| Crystal | Space group | Functional | Result |
|---|---|---|---|
| K4SiS4 | P4_2/nmc | r2SCAN+rVV10 shifted to the HSE06 gap | static index of refraction (electronic only) 1.86; high-frequency relative permittivity 3.46; real refractive index (589 nm) 1.91; optical birefringence (λ → ∞) 0.006; birefringence value (Δn) at λ = 589 nm 0.007; constringence 24 |
| La2Cu2O5 | Cc | r2SCAN+U | largest local spin moment inside an integration sphere 0.62 Bohr magnetons; mean spin splitting ⟨ΔEs⟩ of the filled bands (topmost 1 eV) 0.029 eV; mean spin-splitting energy over the first 1 eV of the unoccupied bands 0.010 eV; energy by which the best altermagnetic configuration is favored over the best non-altermagnetic one -2.2 meV per magnetic atom |